Calculated properties

r2SCAN predicts that IrSb3 (iridium triantimonide) [Im-3, No. 204] (uniaxial [111] strain of -2.4%) has a strain-induced change in total energy of 7.041 meV atom⁻¹ and an applied uniaxial stress (σ > 0 for tension) of -3.674 GPa.